Computed values

Calculations on Mn substituting for Zn (site 1 of 2) in Cd2Zn3O5 (R-3m) (1 in 12) with r2SCAN+rVV10 yield a substitution energy of -0.8 eV.
With HSE06, we obtain for a LaZnAl(100) slab (C2/m) (t_film = 7.6 Å) a work function of 4.0 eV.
With r2SCAN+SOC, we obtain for Mg3Y3PtSi2 (P-62m) a density of states within about 0.2 eV of the Fermi level of 0.336 states/eV per atom.
Calculations on Y2C3N6 (C2/m) with PBEsol yield a volume of 12 Å³ per atom.
With r2SCAN, we obtain for a MgCo4Sn6(001) slab (I-42m) (t_film = 4.7 Å) a mean distance to the nearest neighbour of 2.594 Å, a distance between the film's outermost nuclei of 4.112 Å and a shortest distance between two atoms of 2.463 Å.
Calculations on Sn_Nb (4-fold site) in Nb3Si2 (P4/mbm) (1 out of 18) with r2SCAN yield a substitution energy of 2.1 eV.
Calculations on Si_C in delta-tungsten carbide (25% Si doping) with r2SCAN+rVV10 yield a density of states within about 0.4 eV of the Fermi level of 0.233 states/eV per atom.
Calculations on neutral V_Cu in IrRhCuSi (F-43m) (32-site supercell, all Δμ = 0 relative to the elemental phases) with SCAN+rVV10 (remark: doubtful: it includes the strain energy of another functional's geometry) yield a formation energy of 0.2 eV.
With r2SCAN+rVV10+SOC, we obtain for Cu3Au5In (Imm2) a density of states within about 0.4 eV of the Fermi level of 0.305 states/eV per atom and an energy of mixing from Cu8In and Au8In in the I4/mmm structure of -28.73 meV/atom.
With rVV10, we obtain for K3Cl2I (P-3m1) a hole mass (harmonic mean over directions) of 1.234 m_e.
Calculations on a 2D slab of Hf4PtS10 (C2/m) (layer count 1) with SCAN+rVV10 (remark: doubtful: it includes the strain energy of another functional's geometry) yield a formation energy of -1.5 eV per atom.
Calculations on neutral V_K in KTiS2 (R3m) (cell size N_atoms = 28) with HSE06 yield a density of states within about 0.4 eV of the Fermi level of 0.517 states/eV per atom.